Relaxed structures from a DFT study of the reaction SiH3N(CH3)2* → N(CH3)2* + SiH3* on Si-terminated MnP-type RhSi(011) (axes b < a < c) precovered with 10.1 F per nm²

They can include metastable forms and reference structures, such as a clean host or a free molecule. Learned potentials proposed many of the starting structures, and made any amorphous part.

A slab (F16Rh48Si48), relaxed in rev-vdW-DF2 with the first 48 atoms held:
112
Lattice="13.2151 0 0 -5.5688 11.9845 0 0 0 25" pbc="T T F"
Si 12.645 1.027 6
Si 5.431 1.414 6
Si 7.949 4.023 6
Si 0.735 4.41 6
Si 3.253 7.019 6
Si 9.255 7.406 6
Si -1.443 10.016 6
Si 4.559 10.403 6
Rh 10.353 0.718 6.726
Rh 1.421 2.201 6.726
Rh 5.657 3.714 6.726
Rh 9.94 5.197 6.726
Rh 0.961 6.71 6.726
Rh 5.244 8.194 6.726
Rh -3.735 9.707 6.726
Rh 0.548 11.19 6.726
Rh 3.475 0.243 6.992
Rh 7.711 1.756 6.992
Rh -1.221 3.239 6.992
Rh 3.015 4.752 6.992
Rh 7.298 6.235 6.992
Rh -1.681 7.748 6.992
Rh 2.602 9.231 6.992
Rh 6.838 10.744 6.992
Si 3.701 2.543 7.718
Si 9.702 2.93 7.718
Si -0.995 5.539 7.718
Si 5.006 5.926 7.718
Si 7.524 8.535 7.718
Si 0.31 8.922 7.718
Si 2.828 11.531 7.718
Si -4.386 11.918 7.718
Si 0.161 2.173 8.795
Si 6.162 2.559 8.795
Si 8.68 5.169 8.795
Si 1.466 5.556 8.795
Si 3.984 8.165 8.795
Si -3.23 8.552 8.795
Si -0.712 11.161 8.795
Si 5.289 11.548 8.795
Rh 6.848 0.35 9.521
Rh 11.084 1.863 9.521
Rh 2.152 3.346 9.521
Rh 6.388 4.859 9.521
Rh -2.544 6.343 9.521
Rh 1.692 7.856 9.521
Rh 5.975 9.339 9.521
Rh -3.004 10.852 9.521
Rh 8.449 2.942 9.738
Rh 8.063 7.394 9.739
Rh -0.968 8.907 9.729
Rh 3.362 10.375 9.713
Rh 4.239 1.392 9.751
Rh -0.484 4.377 9.754
Rh 3.723 5.897 9.762
Rh 7.585 11.942 9.778
Si 1.073 10.071 10.45
Si 9.124 0.709 10.466
Si 1.98 1.116 10.467
Si 10.466 4.074 10.529
Si -0.258 6.707 10.484
Si 5.752 7.069 10.452
Si 8.227 9.722 10.489
Si 4.432 3.713 10.555
Si 11.682 0.723 11.63
Si 0.838 3.424 11.624
Si 6.935 3.742 11.613
Si 9.448 6.349 11.635
Si -2.439 9.784 11.63
Si 2.261 6.732 11.705
Si 4.719 9.37 11.697
Si 5.563 0.567 11.751
Rh 3.285 0.066 12.142
Rh 7.692 1.533 12.153
Rh 11.769 2.99 12.177
Rh 2.821 4.417 12.208
Rh 7.128 6.104 12.183
Rh -1.752 7.592 12.171
Rh 2.395 9.137 12.18
Rh 6.732 10.419 12.203
Rh 0.71 1.179 12.341
Rh 4.555 7.146 12.402
Rh 8.82 8.6 12.438
Rh -0.166 10.164 12.385
Rh 4.124 11.632 12.446
Rh 9.209 4.069 12.498
Rh 0.306 5.761 12.464
Rh 5.034 2.869 12.606
Si 0.496 8.011 13.297
Si 6.564 8.169 13.302
Si 1.819 11.281 13.254
Si 9.572 1.807 13.71
Si 5.867 4.85 13.777
Si -4.162 10.069 14.25
F -2.927 11.177 14.242
F 11.151 2.023 14.259
F 1.477 2.112 14.317
Si 2.551 3.397 14.293
Si 10.41 5.015 14.28
F -1.2 4.677 14.352
F -2.687 6.649 14.367
F 7.833 11.093 14.583
F 4.716 5.595 14.663
F 1.643 11.378 14.848
F 3.839 2.605 14.909
F 6.801 4.254 14.945
F 0.529 7.991 14.905
F 6.399 8.35 14.896
F 8.89 1.747 15.158
F 2.002 4.294 15.489
F -3.888 9.266 15.594
F 9.846 4.612 15.708
